We ran rev-vdW-DF2 on trigonal Mo<sub>3</sub>S<sub>4</sub>Se<sub>4</sub>W (space group P3m1) ([11-20], [1-100] shear strain component = +3.6%) (remark: doubtful: the gap is so narrow that the bands may be inverted) and found that its hole effective mass m<sub>h</sub>* harmonically averaged over directions is 1.132 mₑ.

We ran PBEsol on rhombohedral B<sub>2</sub>CdO<sub>6</sub>Zr (space group R-3) and found that its hole effective mass m<sub>h</sub>* harmonically averaged over directions is 1.203 mₑ.

We ran PW91 on BaNCTeCl (space group P21/m) (+2.4% biaxial strain in the (100) plane, other dimensions held) and found that its hole effective mass m<sub>h</sub>* harmonically averaged over directions is 1.795 mₑ.

When monoclinic C<sub>6</sub>Si<sub>5</sub>Sn (space group C2) is calculated with r2SCAN, the hole effective mass m<sub>h</sub>* harmonically averaged over directions is 0.516 mₑ.

We ran r2SCAN on hexagonal S<sub>2</sub>ScTl (space group P6<sub>3</sub>/mmc) ([0001], [1-100] shear strain component = +3.6%) and found that its hole effective mass m<sub>h</sub>* harmonically averaged over directions is 0.349 mₑ, its strain energy per atom is 2.490 meV/atom and its shear stress τ is 0.941 GPa.

When rhombohedral Li<sub>8</sub>O<sub>6</sub>Pb (space group R-3) (uniaxially strained by -1.6% along [0001]) is calculated with WC (remark: doubtful), the hole effective mass m<sub>h</sub>* harmonically averaged over directions is 2.217 mₑ.

We ran PBE on rhombohedral Al<sub>8</sub>AsP<sub>7</sub> (space group R3m) ((0001)-plane biaxial strain: -1.5%) and found that its hole effective mass m<sub>h</sub>* harmonically averaged over directions is 0.395 mₑ, its strain energy per atom is 5.588 meV/atom and its direction-averaged in-plane stress σ<sub>ip</sub> (positive for tension) is -2.825 GPa.

We ran PBE+D4 on orthorhombic AlAs<sub>2</sub>Ga<sub>2</sub>Sb (space group Imm2) and found that its hole effective mass m<sub>h</sub>* harmonically averaged over directions is 0.088 mₑ.

When monoclinic GeS<sub>5</sub>Se<sub>3</sub>Sn<sub>3</sub> (space group Pm) ((001)-plane biaxial strain: +1.6%) is calculated with LDA (remark: doubtful: the gap is so narrow that the bands may be inverted), the hole effective mass m<sub>h</sub>* harmonically averaged over directions is 0.506 mₑ.

When monoclinic Al<sub>2</sub>BInN<sub>4</sub> (space group Pm) (using the GaAl<sub>2</sub>BN<sub>4</sub> cell parameters) is calculated with PBE, the hole effective mass m<sub>h</sub>* harmonically averaged over directions is 0.911 mₑ.

We ran optB88-vdW on monoclinic Li<sub>2</sub>O<sub>3</sub>Ti (space group C2/c) ((001)-plane biaxial strain: -0.8%) (remark: doubtful) and found that its hole effective mass m<sub>h</sub>* harmonically averaged over directions is 1.288 mₑ.

When WMoSe2Te2 (space group P3m1) (-1.5% biaxial strain in the (0001) plane) is calculated with PBE+rVV10L, the hole effective mass m<sub>h</sub>* harmonically averaged over directions is 1.202 mₑ.